{"compound": "monoclinic RbIn5S8", "space_group": "C2/m", "system": "S-site F, 4i site at (0.33, 0, 0.02), under the growth conditions most favorable for the defect", "method": "r2SCAN with HSE06 band edges", "remark": "further charges may be stable", "E_form (E_F at midgap) [eV]": -0.17}
{"compound": "Os", "space_group": "P63/mmc", "system": "(0001) surface, ending in Os over Os", "method": "r2SCAN", "γ_surf [J m⁻²]": 3.22}
{"compound": "triclinic Ba2Sr13", "space_group": "P-1", "system": "neutral vacant Sr site, Wyckoff position 1a at (0, 0, 0), Sr-rich limit", "method": "r2SCAN", "unrelaxed defect formation energy [eV]": 1.06}
{"compound": "C10H4O4Pb", "space_group": "P-1", "system": "(001) surface, ending in Pb (out of PbO) over O (out of HO), H (out of HO), O (out of PbO) and C, from the bulk band edges", "method": "r2SCAN+rVV10", "ionization potential [eV]": 5.64}
{"compound": "tetragonal Rb2TeI6", "space_group": "P4/mnc", "system": "(112) surface, ending in half a plane of I over half a plane of I and I, from the bulk band edges", "method": "HSE06", "E_vac − E_CBM [eV]": 4.40}
{"compound": "Dy0.25In0.75TaO4", "space_group": "P2/c", "system": "disordered solid solution", "method": "r2SCAN", "ΔE_f [eV/atom]": -2.86}
{"compound": "hexagonal Ti2GeN(10-10)", "space_group": "P6_3/mmc", "system": "outermost layer Ge (out of Ti2Ge), subsurface 2 Ti (out of Ti2Ge) and 2 N", "method": "r2SCAN", "γ_surf [J m⁻²]": 1.47}
{"compound": "chalcopyrite ZnSnN2", "system": "Sn-site Al, assuming phase equilibrium with the bulk decomposition products", "method": "r2SCAN with HSE06 band edges", "E_form (E_F at midgap) [eV]": 1.46}